Calculated properties

We ran r2SCAN molecular dynamics on the recoil ejection of TiCl from the surface of initially clean TiN(100) surface with Cl added to a coverage of 8.4 × 10¹⁴ cm⁻² (COM kick to TiCl along the outward normal, E_recoil = 10.87 eV, 5 Ti-N bonds to slab, group's Ti at depth 2.21 Å from topmost atom, A_cell = 0.71 nm², T = 0 K, one run) and found that its highest force resisting detachment of TiCl from the surface is 3.26 eV/Å, its outward normal displacement Δz of TiCl at the force maximum is 1.20 Å, its TiCl exit angle relative to the normal as it clears the surface is 1 degrees, its in-plane COM kinetic energy of the outgoing TiCl as it escapes the surface is 0.00 eV, its kinetic energy of TiCl in its center-of-mass frame as it clears the surface is 0.01 eV and its total kinetic energy of the slab atoms at the moment the TiCl comes clear is 2.28 eV.